Calculated properties

We ran r2SCAN meta-GGA on H_i in a melt-quenched a-InGaZnO4 model, dT/dt = -270 K/ps during the quench (168-atom supercell, sample 5) (remark: a learned potential made the glass; not checked against measurements) and found that its average relative energy across all O sites, with the most stable configuration found as zero, charge +1 is 0.72 eV and its standard deviation of the O-site energies, all sites, +1 charge state is 0.42 eV. When V_O in a-Ga-Zn-O (Ga:Zn = 1:1) (162-atom supercell, sample 1) is calculated with r2SCAN meta-GGA (remark: a learned potential made the glass; not checked against measurements), the mean relative energy of all O-site configurations, each locally relaxed only, vs. the lowest-energy structure found, charge +2 is 1.98 eV and the site-to-site standard deviation of the energy across all O sites, charge state +2, local relaxation only is 0.75 eV. When O-site vacancy in amorphous quaternary In–Ga–Zn–O, In:Ga:Zn = 2:3:1 (174-atom supercell, sample 7) is calculated with r2SCAN meta-GGA (remark: a learned potential made the glass; not checked against measurements), the mean relative energy of all O-site configurations, each locally relaxed only, vs. the lowest-energy structure found, charge +2 is 1.65 eV and the site-to-site standard deviation of the energy across all O sites, charge state +2, local relaxation only is 0.77 eV. When interstitial H in amorphous In-Ga-Zn oxide (In:Ga:Zn = 1:1:2) (162-atom sample no. 4) is calculated with r2SCAN meta-GGA (remark: a learned potential made the glass; not checked against measurements), the average relative energy across all O sites, with the most stable configuration found as zero, charge +1 is 0.98 eV and the standard deviation of the O-site energies, all sites, +1 charge state is 0.35 eV. We ran r2SCAN meta-GGA on an O vacancy in amorphous In-Ga-Zn oxide (In:Ga:Zn = 1:3:6) (154-atom sample no. 7) (remark: a learned potential made the glass; not checked against measurements) and found that its mean relative energy of all O-site configurations, each locally relaxed only, vs. the lowest-energy structure found, charge +2 is 1.86 eV and its site-to-site standard deviation of the energy across all O sites, charge state +2, local relaxation only is 0.64 eV. When H at an interstitial site in amorphous In-Ga-Zn oxide (In:Ga:Zn = 1:2:1 at. ratio) (171-atom supercell, sample 3) is calculated with r2SCAN meta-GGA (remark: a learned potential made the glass; not checked against measurements), the average relative energy across all O sites, with the most stable configuration found as zero, charge +1 is 0.96 eV and the standard deviation of the O-site energies, all sites, +1 charge state is 0.34 eV. We ran r2SCAN meta-GGA on O-site vacancy in amorphous quaternary In–Ga–Zn–O, In:Ga:Zn = 2:1:1 (171-atom supercell, sample 8) (remark: a learned potential made the glass; not checked against measurements) and found that its mean relative energy of all O-site configurations, each locally relaxed only, vs. the lowest-energy structure found, charge +2 is 1.82 eV and its site-to-site standard deviation of the energy across all O sites, charge state +2, local relaxation only is 0.68 eV.